## TiPtCu (P4/nmm)
LDA (VWN) results
density of states within about 0.2 eV of the Fermi energy: 0.423 states/eV per atom

## monoclinic ordered Mg0.25Cd0.75Te (C2/m, monoclinic)
LDA results
mean atomic volume: 25.8 Å³ per atom

## cubic double perovskite Sr2AlNbO6, -0.8% uniaxial strain along [110]
r2SCAN results
elastic strain energy: 0.709 meV per atom
stress along the uniaxial loading direction (positive for tension): -2.415 GPa

## cubic MnGa (P213, cubic)
HISS results
density of states within about 0.2 eV of the Fermi energy: 0.424 states/eV per atom
DOS spin polarization near EF: -42.90 %
max. atomic spin moment ms: 4.352 μB

## tetragonal PtB (P4/nmm, tetragonal)
rSCAN results
density of states within about 0.2 eV of the Fermi energy: 0.409 states/eV per atom

## CaMn2As2 (P-3m1), +3% biaxial strain in the (0001) plane, other dimensions held
HSE06 results
remark: not the ground state
max. atomic spin moment ms: 4.636 μB
elastic strain energy: 18.32 meV per atom
average in-plane normal stress (+ tensile, − compressive): 3.969 GPa

## monoclinic Ag3As11 (Cm, monoclinic)
HSE06 results
calculated min. direct gap: 1.220 eV

## tetragonal Ni5Ag (P4/mmm, tetragonal)
MACE-MPA-0 (machine-learned potential) results
elastic stiffness coefficient c44: 96.44 GPa
ν (Hill average): 0.312
longitudinal wave speed cL in a polycrystal: 5.400 km/s
polycrystalline transverse sound velocity: 2.824 km/s
elastic-constant Debye temperature TD: 409.4 K

## orthorhombic WIr2Rh (Cmcm, orthorhombic)
HSE06 results
mean atomic volume: 14.1 Å³ per atom

## orthorhombic RbSc2Br7 (Cmmm, orthorhombic)
MS0 results
mean atomic volume: 32.3 Å³ per atom

## CoGe2Al6 (P-62m)
SCAN results
mean atomic volume: 15.7 Å³ per atom

## Pb3Hg3SeTe5 (Pmm2), on the lattice of Cd3Hg3SeTe5
PBE0 results
calculated min. direct gap: 1.708 eV

## CaBiS2Cl (C2/m)
r2SCAN results
E_form: -1.53 eV/atom

## tetragonal ordered ZnSe0.8Te0.2 (I-4m2, tetragonal), -1% biaxial strain in the (100) plane
r2SCAN results
elastic strain energy: 1.757 meV per atom
average in-plane normal stress (+ tensile, − compressive): -1.190 GPa

## monoclinic ordered Ba0.25Sr0.25Ca0.5O2 (C2/m, monoclinic)
SevenNet-l3i5 (machine-learned potential) results
remark: doubtful: it relaxed to a cell whose proportions differ from the given one's by over 8%
elastic-constant Debye temperature TD: 344.6 K

## monoclinic ZrNbSe4 (P2/m, monoclinic)
r2SCAN+rVV10 results
E_form: -1.23 eV/atom

## tetragonal PdAuSn4 (P4/mmm, tetragonal)
r2SCAN results
ρλ figure of merit for c-axis transport: 11.30 10⁻¹⁶ Ω m²

## orthorhombic ordered Ga0.75Al0.25P0.75As0.25 (Pmm2, orthorhombic)
PBEsol+D3 results
calculated min. direct gap: 1.437 eV

## MgCu2GeSeTe3 (Cm), on the lattice of MgCu2SiSeTe3
r2SCAN50 results
calculated min. direct gap: 3.281 eV

## cubic CsRbSe (F-43m, cubic)
PBEsol results
mean atomic volume: 44.8 Å³ per atom

## tetragonal ordered CsMgP0.5As0.5 (P4mm, tetragonal)
HSE06 results
calculated min. direct gap: 1.984 eV

## orthorhombic ordered In0.75Ga0.25Sb0.25As0.75 (Amm2, orthorhombic)
r2SCAN results
longest In–neighbour distance in the first coordination sphere: 2.802 angstrom

## tetragonal Co2NiRu5 (I4/mmm, tetragonal)
PBEsol+DMFT results
largest long-lived d-shell local moment in the paramagnetic state: 0.495 μB
largest instantaneous d-electron local moment: 1.595 μB
quasiparticle mass enhancement: 1.514

## hexagonal ordered Cs0.5Rb0.5Br (P-6m2, hexagonal)
DD-PBE0 results
calculated energy band gap: 6.99 eV

## orthorhombic Ni2PdO4 (Cmmm, orthorhombic)
SevenNet-0 (machine-learned potential) results
remark: not the ground state; doubtful: the cell and its end members may not have kept one structure
ΔE_mix vs. Cmmm Ni3O4 and Cmmm Pd3O4: -89.47 meV per atom

## monoclinic BaTiS3 (C2/m, monoclinic)
rev-vdW-DF2 results
E_form: -1.92 eV/atom

## In5AlAs2Sb4 (P3m1)
MACE-MPA-0 (machine-learned potential) results
lowest q = 0 optical phonon frequency ν_opt (minus sign if imaginary): 23.30 cm-1

## HfZr2 (P6/mmm)
rev-vdW-DF2 results
mean atomic volume: 22.4 Å³ per atom

## tetragonal TiNbMoGa (P4mm, tetragonal)
MS0 results
E_form: -0.37 eV/atom

## rhombohedral ordered Sr0.5Ca0.5O (R-3m, rhombohedral)
LDA (VWN) results
mh* (harmonic average over directions): 0.806 m0

## orthorhombic Ca3MgF8 (Immm, orthorhombic)
r2SCAN results
density: 2.830 g cm⁻³
mean nearest-neighbor separation: 2.099 angstrom
lattice parameter along the a axis: 6.858 angstrom
lattice constant b: 7.118 angstrom
c-axis lattice parameter: 7.128 angstrom
average distance from the Ca site to its 6 nearest neighbors: 2.250 angstrom

## monoclinic LaScIn2N4 (C2/m, monoclinic)
HSE06 results
calculated min. direct gap: 2.735 eV